Compound; Symmetry; Case; Theory; Result
Al₄PAsSb₂; Cm; -3% uniaxial strain along [001]; MACE-MPA-0 (machine-learned potential); "E_strain 5.837 meV atom⁻¹; axial stress under uniaxial loading (tensile positive) -2.419 GPa"
Ag₂SnPbTe₄; Fmm2; -; PBEsol; calculated smallest valence-to-conduction band gap at the same k-point 0.922 eV